First-principles data

- Sc5S7 (C2/m), neutral Sc vacancy (site 1 of 3), 36-atom cell, Sc-rich: r²SCAN ΔEf 4.08 eV